DFT results

SZn in P3m1; evGW@r2SCAN; calculated smallest direct gap: 3.990 eV [lab value: SZn (zinc blende, F-43m): band gap 3.68 eV (direct, bulk)]
Hf6Ir2Mn3Ni in Immm; mBEEF; density of states within about 0.4 eV of the Fermi level: 0.377 states/eV per atom; spin polarisation near the Fermi level: 16.71 %; largest spin moment on one atom: 0.889 μB